DFT results

Within r²SCAN+rVV10, C14H24N2NiO15P4 (C2/c) (-1% biaxial strain in the (001) plane) is found to have a theoretical bandgap of 3.00 eV.

Within vdW-DF2, MgCoPb (P4/nmm) is found to have a theoretical bandgap of 0.00 eV.

C₁₀H₇P₃ (P1̄, No. 2) was studied in DFT (LDA), where its theoretical bandgap equals 1.77 eV.

Au₂Pt₇ (P3̄1m, No. 162) (at the lattice parameters of Ru₂Pt₇) was studied in r²SCAN+rVV10, where its theoretical bandgap equals 0.00 eV.

Within HSEsol, C₂HgN₂Se₂ (P2₁/c, No. 14) (-2% strain applied along the [010] axis) is found to have a theoretical bandgap of 3.15 eV.

Experimentally, unstrained S (Fddd) has a band gap of 2.65 eV (direct). Within GW (G0W0@r²SCAN), cyclododecasulfur (S) ((010)-plane biaxial strain: +0.8%) is found to have a theoretical bandgap of 3.69 eV.

Ba₉Ge₄O (I4/m, No. 87) was studied in hybrid DFT (HSE06), where its theoretical bandgap equals 0.39 eV.

LiAgScAlSe₄ (Ama2, No. 40) was studied in PBE0, where its theoretical bandgap equals 2.00 eV.

Na2CoS2 (Ibam) was studied in hybrid DFT (HSE06) (remark: doubtful: it relaxed to a cell whose proportions differ from the given one's by over 8%), where its theoretical bandgap equals 2.22 eV.

Within rVV10, CTe2 (Pbcn) (-1.6% biaxial strain in the (001) plane) is found to have a theoretical bandgap of 0.37 eV.

Hg3ZnSTe3 (R3m) was studied in hybrid DFT (HSE06), where its theoretical bandgap equals 0.50 eV.

Within TASK, Zr₂Ta₂C₃ (C2/m, No. 12) ([001]–[010] shear strain: +4.5%) is found to have a theoretical bandgap of 0.00 eV.